{"formula": "GeS2 in the amorphous state", "case": "reaction Ge-S + HBr → Ge-Br + H-S of one molecule with one Ge-S bond, at one 2.21 Å bond picked for a low transition state, with the attacked Ge bonded to 4 S, and the leaving S to 2 Ge at an angle of 99° to the bond", "xc": "r²SCAN on r²SCAN+rVV10 geometries", "remark": "the same calculation in r2SCAN+rVV10 missed its lab check on reaction energies; a learned potential made the glass; the attacked bond doesn't fully break", "energy change on reaction, starting from the free gas and the gas-free glass (negative when favoured) [eV]": 0.09}
{"formula": "m-HfO2", "case": "tin on the hafnium site next to lithium at an interstitial site, charge -1, atom: Sn with 7 O at 2.07 to 2.66 Å and 1 Li at 2.65 Å, part of the defect", "xc": "r2SCAN meta-GGA", "ground-state Bader charge of Sn [e]": 1.50}
{"formula": "MoO2Cl2 adsorbed on AlN(0001), with OH on three in four of the top Al atoms and H2O on the rest", "case": "coverage 1.00 per nm², intact", "xc": "rev-vdW-DF2//r²SCAN+rVV10", "remark": "not checked against measurements; the slab has an unscreened polarization field; the surface is metastable, as it has a lower form", "adsorption energy E_ads (negative = exothermic) [eV]": -0.78}
{"formula": "gaseous PdCpH", "case": "name: (cyclopentadienyl)hydridopalladium", "xc": "binary-encounter-Bethe (BEB) theory on Hartree-Fock orbitals with an ωB97M-V threshold", "remark": "not checked against measurements", "peak total electron-impact ionisation cross-section [Å²]": 16.7, "electron energy at the peak of the ionisation cross section [eV]": 76}
{"formula": "bare Si(111) reconstructed 2×2 with adatoms and rest atoms", "case": "surface Si atom (bonded to 3 Si, and to C of the adsorbate; 1.1 Å below the adsorbate-free surface's top heavy atom) beside reacted AlMe3 (split into C2H6Al (on Si) and CH3 (on Si)), coverage 0.65 per nm²", "xc": "r²SCAN+rVV10", "remark": "the real surface's full reconstruction is left out; other products may be lower", "length of the shortest silicon–silicon bond [angstrom]": 2.37, "largest bonded Si–Si distance [angstrom]": 2.39, "r(Si_surf–C_ads) [angstrom]": 1.89}
{"formula": "reaction Cu(hfac)(vtms)* → Cu(hfac)* + vtms* on Al-terminated θ-CuAl2(001) precovered with 1.6 CH3CH(CH2)CH3 per nm²", "case": "1.83 nm² cell, hfac: hexafluoroacetylacetonate, vtms: vinyltrimethylsilane, SiC5H12", "xc": "rev-vdW-DF2", "remark": "this method missed its lab check on clean surfaces' barriers; the layer has a lower arrangement that the search missed; the barrier may be too high, as the path starts above the reactants' lowest state; the saddle has no imaginary mode on a rigid slab; the layer rearranges into a lower form than its reference", "forward barrier E_a,fwd, referenced to the adsorbed reactant [eV]": 1.00, "transition-state energy referenced to the vapour-phase reactant [eV]": -2.61}
{"formula": "amorphous In-Ga-Zn oxide (In:Ga:Zn = 10:1:1)", "case": "In atom (with a share of the trapped electrons; neighbours O at 2.15, 2.20, 2.28 and 2.33 Å; nearest metal Ga at 2.78 Å; 1.67 Å from the defect) at an O vacancy (charge 0; the missing O was bonded to 2 In and 1 Ga; nearest metals In at 1.7 Å, Ga at 1.8 Å, In at 2.6 Å, Zn at 3.7 Å and Ga at 3.8 Å)", "xc": "r2SCAN meta-GGA", "remark": "not checked against measurements; a learned potential made the glass; with the core hole its sign may differ", "In 1s binding energy shift without final-state effects, relative to the In average in the defect-free film [eV]": 0.80, "initial-state indium 1s core-electron binding energy minus that of the same atom without the defect [eV]": 0.62}
{"formula": "surface step Ni(CO)4(ads) → Ni(CO)3(ads) + CO(ads) on Ni/Si-terminated NiSi(111) with a preadsorbed I coverage of 4.3 nm⁻²", "case": "1.16 nm² cell", "xc": "harmonic transition-state theory on RPBE//rev-vdW-DF2", "remark": "may be too fast, as any rise to the separated fragments isn't counted", "log10 of the reactive sticking coefficient at 300 °C, neglecting site blocking by the layer": -26.8}